Compound & Case & Functional & Remark & Result \\
\hline
GaN (P63mc) with Si on 2.08% of the Ga sites (9.2×10²⁰ cm⁻³) & periodic array of neutral dopants, at the undoped r2SCAN lattice, no spin-orbit coupling & r²SCAN & not checked against measurements & doped-to-undoped band velocity ratio at the Fermi surface, corrected for supercell band folding 0.99; retained spectral weight (unfolded band, Fermi surface) 99 %; Si-projected weight of the band at E_F 0.5 %; Fermi-surface band character from the original atom on the dopant site, before substitution 0.7 % \\
gas-phase dissociation MoCpH(CO)3⁺ → MoCpH(CO)2 + CO⁺ & - & ωB97M-V//ωB97X-D3(BJ) & not checked against measurements; a ground state's spin is unsure & E_diss at 0 K 8.84 eV \\